Calculated properties

crystal; space group; system; method; electron-phonon coupling parameter λel-ph
zeta-Ti4N3; -; -; linear response in r2SCAN; 0.50
Mo4Ge3Si; R3, No. 146; spin-orbit: if heavy; linear response in r2SCAN; 1.03
Nb3Mg2LiB12; P6/mmm, No. 191; spin-orbit: if heavy; linear response in r2SCAN; 0.36
Y3ON; C2/m, No. 12; spin-orbit: if heavy; linear response in r2SCAN; 0.39
Zn5Nd2Ge3; P4mm, No. 99; -; linear response in r2SCAN; 0.64
Nb2Ti; P-3m1, No. 164; -; linear response in r2SCAN; 1.12